Calculations on a 2D slab of 2H-S₂Ta (layer count 1) with PBE+D3(BJ) yield a cleaving energy of 0.53 J m-2.

Calculations on orthorhombic mercury zinc telluride Hg₃Zn₂Te₅ in Imm2, orthorhombic with PBE yield an E_f of -0.27 eV per atom.

Calculations on the (110) surface of GeSiO4 in C2221 (15.0 Å film) with PBEsol yield a CBM depth below vacuum of 4.09 eV.

With PBE, we obtain for monoclinic tantalum niobium carbide TaNbC₂(010) surface in C2/m, monoclinic (t_film = 6.3 Å) (remark: doubtful: it includes the strain energy of another functional's geometry) an E_surf of 3.21 J m-2.

With PET-OMat-S+D3(BJ) (machine-learned potential), we obtain for rhombohedral gallium aluminum antimonide Ga₄AlSb₅(112̄0) surface in R3m, rhombohedral (t_film = 4.4 Å) an E_surf of 0.60 J m-2.

With LAK, we obtain for a substitutional silicon dopant in a sheet of C (dopant: Si, 5.56%) (remark: doubtful) a CBM depth below vacuum of 4.02 eV.

Calculations on cubic BN(110) surface in F4̄3m, cubic (t_film = 7.6 Å) with non-SCC DFTB+LJ (tight binding) yield an E_surf of 1.74 J m-2.

Calculations on trigonal Hg₂SeTe(112̄0) surface in P3m1, trigonal (t_film = 4.6 Å) with PBE yield a theoretical energy band gap of 1.49 eV.

Calculations on neutral niobium on the tantalum site in rhombohedral lithium tantalum niobium oxide Li₂TaNbO₆ in R3, rhombohedral (calculated in a cell of 40 atoms) with HSE06@PBE yield a theoretical max. energy gap near EF of 5.506 eV and a theoretical highest occupied to lowest unoccupied eigenvalue gap of 5.506 eV.

With HSE06@PBE, we obtain for rock-salt CsF(110) surface (t_film = 10.5 Å) a theoretical min. direct gap of 6.202 eV.

With PBE, we obtain for monoclinic strontium zinc tungsten oxide Sr₂ZnWO₆(010) surface in P2₁/c, monoclinic (t_film = 11.4 Å) a theoretical min. direct gap of 2.192 eV.

Calculations on a (010) surface slab of calcium zirconium silicide CaZrSi₂ (film thickness ~8 Å, plane indexed on the ordered lattice, La replacing the outermost Ca atoms) with r²SCAN+SOC (remark: doubtful) yield a DOS(EF) of 0.794 states/eV per atom.

Calculations on neutral niobium on the titanium site in orthorhombic hafnium titanium niobium nitride Hf₂TiNbN₄ in Pmmm, orthorhombic (calculated in a cell of 32 atoms) with PBEsol yield an average nearest-neighbor outward relaxation at the defect site of 0.050 Å and a largest displacement magnitude among host-lattice atoms of 0.050 Å.

When bulk AlP (F-43m) is measured, the band gap is 2.45 eV (300 K). With HSE06@PBE, we obtain for wurtzite AlP(101̄0) surface in P6₃mc, hexagonal (t_film = 16.7 Å) a theoretical energy band gap of 2.56 eV.

With PBEsol, we obtain for the (10-10) surface of delafossite CuInO2 in R-3m (5.7 Å film) a work function φ of 5.59 eV.

With LDA, we obtain for triclinic Al₅As₂GaIn₆P₁₀ in P1, triclinic a direction-averaged hole mass mh (harmonic mean) of 0.200 m0.